Ti4AuSiC2 (P-6m2)
functional: DFT (r2SCAN)
V/N: 13.3 Å3/atom

LaBe3P3 (Pnma)
functional: DFT (r2SCAN)
C11: 179 GPa
C12: 29.2 GPa
C13: 39.4 GPa
C22: 213 GPa
C23: 58.5 GPa
C33: 156 GPa

barium ruthenium gallium boride (BaRu2Ga2B) (P4/mmm)
functional: DFT (r2SCAN)
density of states at the Fermi energy: 0.46 per eV per atom

Ba2Zn3Ga4Ge (P-4m2)
functional: DFT (r2SCAN)
bulk resistivity times mean free path along the axis where the product is largest: 53.3 ×10⁻¹⁶ Ω m²

Co6RhIr intermetallic (P-6m2)
functional: DFT (r2SCAN)
magnitude of m_s(Co) with SOC: 2.03 μ_B
magnitude of m_s(Rh) with SOC: 0.90 μ_B
magnitude of m_s(Ir) with SOC: 0.75 μ_B
total m_s (with SOC): 13.00 μB per formula unit

sodium cobalt fluoride (NaCoF4) (P2_1/c)
functional: r2SCAN+U
density of states effective mass for electrons: 46 mₑ
conduction-band effective DOS at room temperature: 7.7e+21 per cm³
ΔE to next CB (same spin): 0.00 eV
hole effective mass m_h*: 20 mₑ
m_h* (DOS): 17 mₑ
effective DOS N_v (T = 300 K): 1.8e+21 per cm³

Cu2NiBS4 (I-4)
functional: hybrid DFT (HSE06)
computed smallest direct gap: 0.50 eV

cesium sodium scandium hydride (Cs2NaScH6) (Fm-3m)
functional: DFT (r2SCAN)
E_above_hull: 21 meV per atom
cohesive energy of the solid: 2.43 eV/atom
crystal density: 3.09 g/cm^3